Compound, Symmetry, Case, Functional, Remark, Theoretical VBM–CBM gap [eV]
1T-HfTe2, #164, -2.4% biaxial strain in the (0001) plane, r²SCAN+D3(BJ), -, 0.00
TiNbCr2N4, #25, at 4.5 GPa, HSE06 hybrid DFT, doubtful, 0.00
ZnAl4As4Se, R3m, -, SG4, -, 1.27
Ta3Nb7, #12, -, DFT (PBEsol), -, 0.00
MoSn3S8, #156, -, HSE06 hybrid DFT, -, 0.00
C3H9IGe, #11, -, HSE06+D3(BJ), -, 5.13
In3AlAs2Sb2, P-4m2, +1.2% uniaxial strain along [100], B3PW91, -, 0.71
Ga6Se5S, P3m1, -, N12-SX, -, 1.97